First-principles data

Crystal & Case & Theory & Remark & Result \\
\hline
gaseous SiH3(OtBu) & name: (tert-butoxy)silane & ωB97X-D3(BJ) & - & center–ligand internuclear distance R(Si–H) 1.489 Å; interatomic distance d(Si-O) 1.640 Å; smallest H–Si–H bond angle 108 degrees; maximum H-Si-H angle 110 degrees; smallest ∠(H–Si–O) 106 degrees; largest H–Si–O bond angle 112 degrees \\
amorphous InGaZnO_x (In/Ga/Zn molar ratio 10/1/1) & In atom (bonded to 5 O; to 6 O without the defect; 2.36 Å from the defect) at an O vacancy holding one H (charge +1; as H on metal; the missing O was bonded to 3 In; nearest metals In at 2.1 Å, In at 2.3 Å, In at 2.4 Å, In at 2.9 Å and Zn at 3.2 Å) & r2SCAN & such values missed their lab check, which had only other elements; a learned potential made the glass & C_Q(¹¹⁵In) -212 MHz; EFG tensor asymmetry 0.46 \\
a-SiO₂ slab with 4.1 surface OH per nm² & reaction O-H* + Hf(NMe2)4 → O-Hf(NMe2)3* + HNMe2 (Hf(NMe2)4 = tetrakis(dimethylamido)hafnium) at a full inhibitor layer of butyl(dimethylamino)dimethylsilane (bound by SiMe2(nBu)(NMe2) + H* → SiC6H15* + C2H7N; 2.1 per nm²), 10 Pa gas pressure, 1.45 nm² cell & transition-state theory on HSE06-D3(BJ)//r2SCAN+rVV10 & not checked against measurements; from a constrained structure, not a true saddle; one patch of a glass that a learned potential made; the slab has a lower form; the true top may be higher; with estimated vibrations & log₁₀ of the net reaction rate per surface site (s⁻¹) at 150 °C, side reactions ignored -9.5; log₁₀ of the net reaction rate per surface site (s⁻¹) at 250 °C, side reactions ignored -8.7; log₁₀ of the net reaction rate per surface site (s⁻¹) at 350 °C, side reactions ignored -8.2 \\
cyclo[C(C)CCHCHCHCH]* → CCHCHCHCHCC* on Ru(101̄5) & - & RPBE//rev-vdW-DF2 & not checked against measurements & reaction energy relative to isolated adsorbed species, without coadsorbate interactions 0.01 eV \\